Computed values

Task: estimate the r2SCAN+rVV10 result for (001)-oriented polar orthorhombic Hf0.5Zr0.5O2 (space group Pca2_1) between short-circuited (110)-oriented tungsten electrodes (8 cation planes thick, ordered alloy, bcc W strained to fit the film, abrupt single-domain model, polarization counted from cubic fluorite, with 1/2 N added for each outermost cation at its top interface, polarized toward the top interface, at the interface that the polarization points away from) (remark: not checked against measurements).
Answer: areal density of Hf(film)–W(electrode) contacts 15.1 per nm², d_min(Hf_film–W_electrode) 2.95 Å and ⟨d⟩ of Hf(film)–W(electrode) contacts 3.52 Å